Calculated properties

* rhombohedral lanthanum aluminate in R-3c, no. 167, vacancy-H pair (V_Al–H_i): HSE06 (remark: the host may rearrange around v_Al–H_i(+1)) binding energy (positive if bound) for (V_Al–H_i)^{•} from V_Al^{×} + H_i^{•} 1.84 eV
* PbxNi1−xS (x = 0.75) in Fm-3m, no. 225, random mixed crystal: r2SCAN+rVV10 (remark: The cell didn't keep the structure that is given, since its atoms lie 0.40 Å (rms) from their sites, so its values are those of a distorted form) avg. interatomic distance for bonded Pb–S pairs 2.98 Å, avg. interatomic distance for bonded Ni–S pairs 2.73 Å
* Cu2InAlTe4 in I-42m, (001) surface, ending in half a plane of Cu over 2 Te, from the bulk band edges: r2SCAN+rVV10 conduction band minimum below the vacuum level 3.99 eV
* Er-Zn compound ErZn12 in I4/mmm, no. 139, (110) facet, half a layer of Zn termination above 2 Zn and 2 Zn: r²SCAN work function Φ 4.48 eV
* La3YO6 in Ia-3, O vacancy: HSE06 (remark: further charges may be stable) emission bandwidth at 300 K for hole capture by a center of charge +1 0.53 eV
* Be2Te7Cl6 in Pnnm, no. 58, S substitutional on Cl (S_Cl), 8h site at (0.14, 0.15, 0.15), in equilibrium with the host's decomposition products: r2SCAN+rVV10 with HSE06 band edges defect formation energy of the +1 charge state for E_F at the valence band edge 0.57 eV, defect formation energy of the 0 charge state for E_F at the valence band edge 0.99 eV, defect formation energy of the -1 charge state for E_F at the valence band edge 1.56 eV
* CaAs2O6 in P-31m, no. 162, (10-11) facet, O termination above O and As, from the bulk band edges: HSE06 conduction band minimum below the vacuum level 3.40 eV
* ordered Ge0.3125Si0.6875 in Cm, no. 8, Al substitutional on Ge (Al_Ge), at (0.87, 0, 0.06) on Wyckoff site 2a, growth optimized to form this defect: r2SCAN with HSE06 band edges defect formation energy of the 0 charge state for E_F at the valence band edge 0.90 eV, defect formation energy of the -1 charge state for E_F at the valence band edge 0.92 eV
* C14H24N6Rb2 in P-1, no. 2: r2SCAN+rVV10 theoretical band gap of the monolayer 0.85 eV
* MgCo6P4 in P-6m2, neutral P vacancy, site 3k at 0.81 0.19 0.5, P-rich: r²SCAN E_form 3.10 eV
* Mg3Al14O24 (magnesium aluminum oxide) in Cm, no. 8, O-site vacancy (V_O), on the 2a site, fractional coordinates 0.27, 0, 0.63: DD-RSH-CAM (remark: further charges may be stable) (1+/2+) double donor level above the valence band 4.51 eV, (1+/2+) double donor level below the conduction band 4.07 eV, (0/1+) donor level above the valence band 5.26 eV, donor ionization energy (0/1+) 3.32 eV
* RhAsO4 in I4_1md, no. 109, (101) facet, half a layer of As termination above O, from the bulk band edges: r²SCAN conduction band minimum below the vacuum level 6.15 eV